Computed values

formula & symmetry & case & method & remark & result \\
\hline
Ir & Fm-3m & cleavage through a sheet of Zr on Ir sites in the (111) plane, 3.91 Zr per nm² or 1 per 4 primitive cells of the plane, neutral cell, cut between atomic planes 2.22 Å apart & r2SCAN & - & energy per unit area to pull the two halves far apart without relaxation 5.112 J/m² \\
tetragonal strontium titanium oxide & I4/mcm & V_Sr-H_i complex, charge -1, Cs symmetry, atom: the defect's H, with 1 O as neighbours & r2SCAN & the perfect host has unstable modes in r2SCAN & H···O distance to the nearest acceptor that the O–H bond points toward 2.57 Å; O···O distance to the nearest acceptor that the O–H bond points toward 2.75 Å; O–H···O bond angle for the closest acceptor that O–H points towards 90 ° \\
indium zinc oxide (amorphous, 5 In per 1 Zn) & - & O atom (bonded to 3 In; 2.88 Å from the defect) at interstitial H (charge +1; as a hydroxyl; nearest metals Zn at 2.4 Å, In at 2.7 Å, In at 2.8 Å, In at 3.0 Å and In at 3.5 Å) & LAK on r2SCAN geometries & such values missed their lab check; a learned potential made the glass; the sign means little, as η is near 1 & nuclear quadrupole coupling constant C_Q of ¹⁷O -5.00 MHz \\
α-gallia & R-3c & As_O & r2SCAN with HSE06 band edges & a charge may not be stable; the carriers may be the host's own; a further charge may be stable; this method missed its lab check & most positive thermodynamically stable charge state 7 e \\
interstitial H atom near the interface of a HfO2 layer on Ge(001) & - & 0.5 Å into the Ge from interface 2, the lower (001) face of Ge against HfO2, bonded to 1 O at charge +1, bonded to 1 O at charge -1 & r2SCAN & one site in one model; shallow levels aren't counted; its depth differs with its charge & charge state of lowest formation energy over the whole Ge band gap 1 e \\
β-Si3N4(0001) terminated with 6.0 NH2 and 6.0 NH groups per nm² & - & reaction N-Al(NH2)(OiPr)* + NH3 → N-Al(NH2)2* + iPrOH (co-reactant's ligand exchange; following N-H* + AlMe2(OiPr) → N-AlMe(OiPr)* + CH4 and then N-AlMe(OiPr)* + NH3 → N-Al(NH2)(OiPr)* + CH4; the grafted Al is bonded to one N and two NH2 of the surface), simulation box cross-sectional area: 1.50 nm2 & r2SCAN+rVV10 & - & position of the slab's highest filled level on the vacuum scale prior to the reaction step -4.48 eV; E_LUMO − E_vac of the slab before reaction -0.71 eV; post-reaction HOMO level of the slab relative to E_vac (any gaseous by-product removed) -4.30 eV; energy of the slab's lowest unoccupied state relative to the vacuum level after reaction and removal of any gas-phase product -0.74 eV \\
alpha-cristobalite SiO2 (101) surface carrying 4.9 × 10¹⁴ single silanols/cm² & - & band of the Si-O stretch of OH bonded to Si (mixed with the motion of the slab's own bonds; the higher in wavenumber of 2 such; one mode per cell) at the reacting site after the step O-HfI3* + H2S → O-HfI2(SH)* + HI (earlier: HfI4 binds at O-H and loses I as HI), computational cell 1.6 nm² in area & r2SCAN+rVV10 & such values missed their lab check in r2SCAN+rVV10; the product may have lower forms & harm. freq. 985 1/cm; ω_harm (D in place of H) 962 1/cm \\
reaction Ni(CH2CHCH2)2* → Ni(CH2CHCH2)(CH2CCH2)* + H* on Ni-terminated δ-Ni2Si(100) (axes b < a < c) precovered with 2.9 N(CH3)2 per nm² & - & slab area 1.05 × 10⁻¹⁴ cm² per cell & optB88-vdW//rev-vdW-DF2 & the same calculation in rev-vdW-DF2 missed its lab check on clean surfaces' barriers; the layer rearranges into a higher form than its reference, and a lower one may exist; an adsorbed state may be short-lived & intrinsic activation energy of the surface step, from the adsorbed reactant 0.99 eV \\
reaction Me-amd* → CH3CNCH3* + CH3N* on Al-terminated NiAl(100) & - & Me-amd: N,N'-dimethylacetamidinate & rev-vdW-DF2 & - & breaking N-C bond distance at the TS 1.98 Å; transition-state imaginary-mode wavenumber with immobile slab atoms, sign dropped 274 1/cm; net Bader charge of the adsorbate at the transition state -2.36 e; ZPE correction to the forward barrier -0.06 eV \\
Ge(100)-(2×1), with one H on each dimer atom & - & reaction Ge-H* + Ti(NMe2)4 → Ge-Ti(NMe2)3* + HNMe2 (ligand exchange on a hydrogen-ended surface), 1.28 nm² cell & r2SCAN+rVV10 & - & difference in zero-point energy between the transition state and the adsorbed state -0.03 eV; ΔE_ZPE of the TS with respect to the separated reactants -0.02 eV; ZPE contribution to the adsorption energy of the precursor state before reaction 0.02 eV; zero-point correction to ΔE_rxn, from the separated reactants to the separated products 0.12 eV \\
hexafluorobutadiene adsorbed on Si0.5Ge0.5(100)-(2×1), with one Cl on each dimer atom & - & molecularly adsorbed at 0.82 per nm² & HSE06-D3//r2SCAN+rVV10 & not checked against measurements; one random arrangement of the alloy & ΔE_ads (negative means binding) -0.27 eV \\
Ti5Si3 (pentatitanium trisilicide) & P6_3/mcm & Br trapped at a vacancy of Si & RPBE on rescaled r2SCAN geometries & not checked against measurements & base-10 logarithm of the number of vacancies per host atom needed to bind half of the bromine atoms at 100 °C -24.7; base-10 logarithm of the number of vacancies per host atom needed to bind half of the bromine atoms at 400 °C -14.2; base-10 logarithm of the number of vacancies per host atom needed to bind half of the bromine atoms at 800 °C -9.4 \\
amorphous Ga-Zn oxide (Ga:Zn = 1:5) & - & Zn atom (bonded to 3 O at 1.81 to 2.04 Å), defect-free, quenched sample 7 & LAK on r2SCAN geometries & such values missed their lab check; a learned potential made the glass & ⁶⁷Zn NQCC (C_Q) 48.8 MHz \\
solution-phase equilibrium [Ba(OH)(H2O)7]⁺ ⇄ [Ba(OH)2(H2O)6] + H⁺ (solvent: water) & - & - & LC-ωPBE-D3(BJ)/SMD//B3LYP-D4 with no outer waters and a literature proton hydration energy & the same calculation in ωB97M-V/SMD missed its lab check; the method's mean absolute error on like measurements is 4.1 log units & acid dissociation constant (pKa) at 25 °C 18.6 \\
substitutional Si on the C site near the interface of nitrided SiO2 on 4H-SiC(11-20) & - & on the 4H-SiC side, 2.1 Å from interface 2, site with 4 Si nearest neighbors & HSE06 & one site in one model; this method missed its lab check & (+2/+1) charge transition level above the VBM of 4H-SiC 0.00 eV; energy of the 4H-SiC CBM above the +2/+1 transition level 3.13 eV; thermodynamic transition level ε(+2/+1) relative to the valence band maximum of amorphous SiO2 2.60 eV; E_CBM(a-SiO2) − ε(+2/+1) 4.87 eV; (+1/0) charge transition level above the VBM of 4H-SiC 0.28 eV; energy of the 4H-SiC CBM above the +1/0 transition level 2.85 eV \\
initially bare Pd(111), after adsorbing 5.1 O per nm² & - & removal of one surface atom as PdO(g), 0.79 nm² cell & r2SCAN+rVV10 & not checked against measurements; a rebuilt layer, which a real surface needn't reach; an upper bound; its electronic state is in doubt; r2SCAN+rVV10's magnetism here may be an artefact & lowest removal energy found among the sites, with any ligands supplied by the surface 6.14 eV \\
vapor-phase conversion of NbHCl4 and BH3 into NbH2Cl3 and BH2Cl by exchange of ligands & - & - & collision-limit rate theory on ωB97M-V//ωB97X-D3(BJ) & not checked against measurements; no saddle was found, and the real rate may be far lower & log10 P_rxn per collision (upper limit, 100 °C, high-P limit) -2.0; log10 P_rxn per collision (upper limit, 200 °C, high-P limit) -1.4; log10 P_rxn per collision (upper limit, 300 °C, high-P limit) -0.9; log10 P_rxn per collision (upper limit, 400 °C, high-P limit) -0.7 \\
amorphous ZrO2 on amorphous Al2O3 & - & O atom (bonded to 1 Al at 1.76 Å and 2 Zr at 2.04 to 2.24 Å; 2.0 Å from the defect's centre; 0.6 Å into the amorphous Al2O3 from the interface) at an O vacancy (charge +2; 2.0 Å into the amorphous Al2O3 from the interface) in a stack & r2SCAN ΔSCF on HSE06 geometries & atoms' shifts narrowly missed their lab check; one small model of the interface; includes a wider rearrangement of the stack & XPS binding-energy shift of O 1s from the same atom's defect-free value 0.12 eV \\
Si dangling bond (backed by two N and one O) with Al in place of the Si near the interface of SiO2 on Si3N4 & - & 0.7 angstroms inside the Si3N4 (amorphous) from interface 2 & HSE06 & one site in one model; one charge is only metastable; the glass itself may hold the carrier; this method missed its lab check & thermodynamic transition level ε(-1/-2) relative to the valence band maximum of amorphous Si3N4 4.59 eV \\
Ru(0001) with one Ru atom 4.2 Å below the surface replaced by Rh & - & - & rev-vdW-DF2 & this method missed its lab check on pure metals & Rh_Ru defect formation energy with chemical potentials from solid Rh and solid Ru -0.05 eV \\
rutile titanium(IV) oxide & P4_2/mnm & Al_Ti-F_O complex, charge -1, spin 1/2, about C1 symmetry, nucleus: O with 3 Ti at 1.88 to 2.04 Å, 2.04 Å from the atom with the most spin, mean of 2 alike & DD-PBE0 on HSE06 geometries & - & ¹⁷O Fermi contact term 4.61 MHz; anisotropic part b of the ¹⁷O hyperfine interaction (A∥ = a_iso + 2b) -2.11 MHz; ¹⁷O quadrupolar coupling constant CQ 1.24 MHz; net spin within the atom's Voronoi cell 0.012 electrons \\
monoclinic zirconium oxide & P2_1/c & Ge_Zr-Si_Zr complex, charge +1, spin 1/2, about C1 symmetry, nucleus: O with 3 Zr at 2.03 to 2.21 Å, 2.79 Å from the atom with the most spin & r2SCAN on HSE06 geometries & - & ¹⁷O quadrupolar coupling constant CQ -0.47 MHz; net spin within the atom's Voronoi cell 0.032 electrons \\
diamond (carbon) & - & B_C-V_C complex, spin magnetic moments of 1 and 0 μB in charge states -2 and -3, respectively & HISS + one-dimensional multiphonon theory with HSE06 coupling & the pair isn't bound at some charges; an unsure charge correction; the repulsion is overstated; such values missed their lab check badly, and real capture can be far faster & direct non-radiative multiphonon capture cross-section for electrons at room temperature, defect initially in charge state -2 5.8e-22 cm² \\
InGaZnO4 & P2/m & Al on Ga's site next to interstitial O, with its cations ordered, net spin 0 μB at charge +2 and 1 μB at charge +1 & HISS & one vibration describes it poorly; the carrier changes its orbital on the way; such barriers missed their lab check, and real ones can be far lower & hole capture barrier Eb (classical, CCD, initial charge state q = +1) 1.25 eV \\